DFT results

DFT-r2SCAN gives Ag segregated at the fcc Ir Σ5 (310)[001] symmetric tilt GB (segregant areal density 1.07 nm^-2) (remark: this method missed its lab check) a segregation energy from its most stable site in bulk Ir (negative if bound) (most stable site) of -1.04 eV.